First-principles data

first intermediate in the aqueous cleavage of the Si-H bond of SiH(NH2)2-H (a cluster model of hydrogen-rich nitride or polysilazane) by F⁻, 3 further explicit waters, etchant at 1 mol/L, associative path; at this point: adduct / ωB97M-V/SMD//B3LYP-D4 / Wiberg bond order between the central Si and the leaving H 0.86 / net atomic charge of the silicon centre from intrinsic atomic orbitals 1.28 e / net atomic charge of the leaving H from IAO population analysis -0.23 e / Wiberg bond index of the newly formed Si–O bond 0.66
amorphous Ga₂O₃ (a-Ga₂O₃), O atom (bonded to 3 Ga at 1.87 to 1.92 Å), defect-free, melt-quenched sample 7 / r2SCAN with semicore states (remark: such values missed their lab check; a learned potential made the glass) / C_Q(¹⁷O) 5.75 MHz
amorphous indium gallium oxide with an atomic In:Ga ratio of 1:5, O atom (bonded to 3 Ga at 1.88 to 2.06 Å), defect-free, melt-quenched sample 5 / LAK on r2SCAN geometries (remark: such values missed their lab check; a learned potential made the glass) / C_Q(¹⁷O) 2.87 MHz
hydroxyl-terminated hexagonal La₂O₃(0001) with a surface OH density of 10.0 nm⁻², surface O atom (bonded to H and 2 La, and to Zr of the adsorbate; 0.1 Å above the adsorbate-free surface's top heavy atom) beside the adsorbed product of the step O-H* + Zr(NMe2)4 → O-Zr(NMe2)3* + HNMe2, at a coverage of 0.83/nm² / r2SCAN+rVV10 (remark: one of several forms of this termination; the surface is metastable, as it has a lower form; the product may have lower forms) / length of the O–H bond 0.96 Å / length of the O–La bond 2.57 Å / r(O_surf–Zr_ads) 2.25 Å